Calculated properties

1. tetragonal Ba5Mg(1 1 0) surface (space group P4/mmm), 9.2 Å slab: r2SCAN meta-GGA mean nearest-neighbor separation 4.089 Å, geometric slab thickness excluding atomic radii 6.405 Å, separation of the closest pair of atoms 3.645 Å
2. Pd2Au2Bi (space group P4/mbm), (100) surface, 3.6 Å film: r2SCAN+SOC (remark: doubtful) density of electronic states g(E) within roughly 0.2 eV on either side of the Fermi level 0.401 states/eV per atom
3. tetragonal Sr4PbO5 (space group I4), neutral Pb vacancy, 40 atoms/cell: HSE06 hybrid DFT mean outward relaxation of the nearest neighbours around the defect 0.869 Å, maximum displacement of a host atom from its unrelaxed position 0.869 Å
4. HfSn2PtSe8, Ga atom occupying a Sn lattice site (site 2 of 2) in a sheet, site fraction 1/6: HSE06 hybrid DFT work function 6.11 eV